DFT results

| compound | symmetry | system | method | ionization potential [eV] |
|---|---|---|---|---|
| CaIr2O6 | P-31m | (10-11) surface, ending in O over O and Ir, from the bulk band edges | DFT-r2SCAN | 5.63 |